First-principles data

BEEF-vdW predicts that HgZn3Te4(010) in Cm, #8 (film thickness 6.5 Å) has a calculated band gap of 1.4 eV.